Simulation summary

crystal	case	method	ground-state Bader charge of Te [e]	Δq_Bader(Te) relative to the pristine bulk [e]
zinc-blende CdTe	V_Cd-V_Cd pair, charge -2, atom: Te with 3 Cd at 2.77 to 2.80 Å, 2.6 Å from the defect	DFT (r2SCAN)	-0.54	0.06